1. CsRbFeCl4 [P-1]: HSE largest sphere-integrated Fe moment magnitude 3.47 Bohr magnetons
2. triclinic RbCoMnCl6 (rubidium cobalt manganese chloride) [P1]: HSE largest sphere-integrated Mn moment magnitude 3.76 Bohr magnetons, largest sphere-integrated Co moment magnitude 2.67 Bohr magnetons
3. monoclinic CaY2RhO6 (calcium yttrium rhodium oxide) [P2_1/c]: HSE largest sphere-integrated Rh moment magnitude 0.59 Bohr magnetons
4. Bi2CoO5 [C2/c]: HSE largest sphere-integrated Co moment magnitude 2.85 Bohr magnetons, largest sphere-integrated O moment magnitude 0.15 Bohr magnetons